Simulation summary

| Compound | Symmetry | Case | Functional | Remark | Result |
|---|---|---|---|---|---|
| Ca₂MgPAs | Cmc2₁, No. 36 | - | r²SCAN | - | average volume per atom 24.5 A^3/atom |
| Mg3RuZn8 | P3m1 | Sn substituting for Mg (next to 1 Mg, 3 Ru and 12 Zn), 1 in 9 | WC | doubtful: it includes the strain energy of another functional's geometry | substitutional energy 0.95 eV |
| GdBiO₄(0 0 1) surface | P2₁/c, No. 14 | 11.6 Å thick | PBEsol | - | surface energy γ 1.09 J/m^2 |
| La2Pd3AgP4 | C222 | - | vdW-DF2 | - | electronic DOS in a window of about ±0.4 eV centered on the Fermi energy 0.423 states/eV per atom |
| NbCuSn(0 1 0) surface | Pnma, No. 62 | 7.8 Å thick | optPBE-vdW | - | vacuum work function 4.36 eV |
| Mn₂Fe₂Co(101̄1) surface | R3̄m, No. 166 | 4.2 Å thick | MEAM (force field) | - | surface energy γ 1.98 J/m^2 |
| AlZn₇S₅Te₃ | P1, No. 1 | middle one of the dopant pairs | r²SCAN | - | calculated largest Eg near the Fermi energy 0.877 eV; calculated E_LUMO − E_HOMO 0.000 eV |
| Sr₂PdCuAs₄(1 1 0) surface | Amm2, No. 38 | 7.9 Å thick | vdW-DF-cx | doubtful: it includes the strain energy of another functional's geometry | surface energy γ 0.98 J/m^2 |
| Pb₃Sn₂SeTe₄(1 0 0) surface | I4/mmm, No. 139 | 6.7 Å thick | HSE06 | doubtful: it includes the strain energy of another functional's geometry | surface energy γ 0.44 J/m^2 |
| Ti₂CuAl₃ | P6₃/mmc, No. 194 | - | r²SCAN | doubtful | average volume per atom 15.1 A^3/atom |
| TiV₅W₆(0 0 1) surface | Immm, No. 71 | 19.5 Å thick | r²SCAN | - | vacuum work function 4.92 eV |
| TaRu₂Ge | I4/mmm, No. 139 | - | HSE06 | doubtful: it includes the strain energy of another functional's geometry | formation enthalpy -0.57 eV per atom |
| Nb₅Ru₆Pt(0 0 1) surface | Immm, No. 71 | 12.7 Å thick | PBEsol | - | vacuum work function 4.62 eV |
| MoRh₂Co | Amm2, No. 38 | - | r²SCAN | - | electronic DOS in a window of about ±0.4 eV centered on the Fermi energy 0.630 states/eV per atom; spin polarization near the Fermi level 3.75 %; max. atomic spin moment ms 1.615 μ_B |
| HgZn₇Se₈ | Pm, No. 6 | neutral v_Se (site 5 of 8), supercell of 32 atoms | evGW@r2SCAN | - | calculated largest Eg near the Fermi energy 1.963 eV; calculated E_LUMO − E_HOMO 1.963 eV |
| Pd₂TlSe₃ | P3̄m1, No. 164 | - | r²SCAN | doubtful: two programs disagree under PBEsol | lattice parameter c 5.978 Å |
| Al₇P₂As₅ | Imm2, No. 44 | neutral v_P, 28-atom supercell, referenced to the pure elements | PET-OMat-S+D3(BJ) (machine-learned potential) | - | ΔEf 3.92 eV |
| SrMg₅In₂ | Immm, No. 71 | neutral Mg_In, supercell of 24 atoms | HSE06 | - | electronic DOS in a window of about ±0.4 eV centered on the Fermi energy 0.345 states/eV per atom |
| SrRuGe₃ | P6₃/mmc, No. 194 | - | r²SCAN | - | average volume per atom 19.4 A^3/atom |
| InGaAlSb3 | P3m1 | Hg substituting for In (site 1 of 2), 1 in 6 | PBEsol | - | substitutional energy 0.59 eV |
| Hf₂PtSe₃Te₃ | Cm, No. 8 | - | HSE06+D3 | - | calculated minimum direct band gap 0.869 eV |
| V₉W(0 1 0) surface | P2₁/m, No. 11 | 4.2 Å thick | WC | doubtful: it includes the strain energy of another functional's geometry | surface energy γ 2.92 J/m^2 |
| Pb₆CdTe₇ | I4/mmm, No. 139 | In_Pb (site 2 of 3), 1/12 substitution | r²SCAN | - | substitutional energy 0.46 eV |
| Ir₃RhIn₄ | I4/mmm, No. 139 | neutral v_Ir (14-fold site), supercell of 32 atoms | r²SCAN | - | electronic DOS in a window of about ±0.4 eV centered on the Fermi energy 0.449 states/eV per atom |